Calculated properties

When alpha-Ta (+3.38% shear strain between [110] and [001]) is calculated with PET-OMAD-S (machine-learned potential), the strain energy E_s is 2.020 meV/atom and the τ is 1.071 GPa.

We ran MACE-MPA-0 (machine-learned potential) on C4Cr3NbTa4 in #6 and found that its mean atomic volume is 12.5 Å3/atom.

We ran GGA-PBE on GaInO6Sc2 in #187 and found that its directionally averaged hole effective mass (harmonic mean) is 1.277 m_0.

When Pt5Sr2Zn5 in #38 is calculated with PET-OMAD-S (machine-learned potential), the mean atomic volume is 17.9 Å3/atom.

When Al4HgMn2Ni in #47 (on the lattice of Mn2NiZnAl4) is calculated with r²SCAN, the density of states N(E) averaged over approximately E_F ± 0.2 eV is 0.411 states/eV per atom, the spin polarization P close to the Fermi level is -9.84 % and the highest spin magnetic moment among all atomic sites is 2.964 μB.

We ran SevenNet-0 (machine-learned potential) on BaO6PbSn2 in #123 (+1% uniaxial strain along [001]) and found that its strain energy E_s is 0.945 meV/atom and its tension-positive uniaxial stress is 2.083 GPa.

When AuO3Sc in #15 is calculated with GGA-PBE, the mean atomic volume is 13.4 Å3/atom.

When Al8Cu2NiTi in #89 (-1.2% biaxial strain in the (110) plane) is calculated with GGA-PBEsol, the a is 6.058 Å, the unit cell dimension c is 4.885 Å, the mass density is 4.165 g/cm^3, the average nearest-neighbor distance is 2.498 Å, the shortest Cu–X distance (X in the first shell) is 2.443 Å and the first-shell Cu bond distance (max.) is 2.608 Å.